Simulation summary

Formula	Symmetry	Case	Method	Remark	Result	observed
rock-salt AgCl	Fm-3m	(110) surface, 9.6 Å film	PBE+D3	-	ionization energy 5.43 eV	AgCl (Fm-3m): ionisation energy 7.55 eV (UPS)
TiTaNbMo3	Cmm2, No. 35	(0 1 0)-oriented surface, 9.1 Å film	DFT-PBE	-	work function 4.21 eV	-
orthorhombic tridymite (silicon(IV) oxide)	C2221, No. 20	(1 1 0)-oriented surface, 13.1 Å film	PBEsol+D3(BJ)	doubtful: it includes the strain energy of another functional's geometry	surface energy 1.90 J/m2	SiO2 (phase not stated): mean surface energy 0.287 J/m² (surface free energy in vacuo)
A15 Nb3Pb	-	-	MS2	-	density of states within about 0.4 eV of the Fermi level 1.144 states/eV per atom	-
epsilon-indium(II) selenide	P-6m2, No. 187	ultrathin sheet, 1 layer	PBE+D3(BJ)	-	mean distance to the nearest neighbour 2.663 Å; height between the outermost atoms 5.390 Å; lattice constant a 4.027 Å	-
InGaMgO4	R3m, No. 160	(11-20)-oriented surface, 6.6 Å film	PBE+D3	-	electron affinity 4.08 eV	-
SnSiGe2	P3m1, No. 156	(11-20)-oriented surface, 4.2 Å film, hydrogen-capped	DFT-PBE	-	distance between the film's outermost nuclei other than H 2.211 Å; shortest distance between two atoms other than H 2.408 Å	-
Sb2SSeI2	Pmn21, No. 31	neutral vacancy on the sulfur sublattice (VS), 24-atom cell, from the pure elements	r2SCAN+D4	doubtful: it includes the strain energy of another functional's geometry	formation energy 1.48 eV	-
InGaAlSb3	P3m1	(11-20) surface, 4.4 Å film	DFT-PBEsol	-	ionization energy 4.95 eV	-
ZrTi2GeO8	Pm	neutral O vacancy (site 7 of 8), 24-atom cell	DFT-r2SCAN	-	mean outward shift of the defect site's first shell of neighbours -0.111 Å; largest shift of a host atom 0.320 Å	-
rock-salt titanium(III) nitride	-	(0 0 1)-oriented surface, 10.4 Å film	DFT-PBE	-	density of states within about 0.2 eV of the Fermi level 0.407 states/eV per atom	-
Mn4SbAs3	P-6m2, No. 187	-	PET-OMat-S (machine-learned potential)	doubtful: the cell and its end members may not have kept one structure	energy of mixing from MnSb and MnAs in the P63/mmc structure 22.64 meV/atom	-